Calculations on tetragonal In$_{6}$NiSr [P4/mmm, #123] with r2SCAN yield a states at the Fermi level of 0.34 per eV per atom.
With r2SCAN, we obtain for monoclinic Pt$_{5}$Si [C2/m, #12] a states at the Fermi level of 0.68 per eV per atom.